According to hybrid DFT (HSE06), trigonal CaAs₂O₆ (space group P3̄1m, No. 162) has a theoretical bandgap energy of 5.8 eV.

According to DD-r2SCANH with spin-orbit coupling, monoclinic AuPO₄ (space group C2/c, No. 15) has a theoretical bandgap energy of 4.7 eV.